DFT results

Within PBEsol (partly with r²SCAN force constants) + T-matrix and Boltzmann transport, a N_{O} center in GaInZnO4 (R3m, #160) (ordered model, (3 Ga + 1 Zn)-coordinated O site, charge -1, no free-carrier scattering, 1e20 defects/cm³, 300 K, relaxation-time approximation) (remark: the same calculation in r2SCAN missed its lab check on dopants that give free carriers; the defect's scattering is probably a little low; the real, disordered material conducts heat much less well) is found to have a phonon mean free path (below which 50% of the heat is carried) of 160 nm.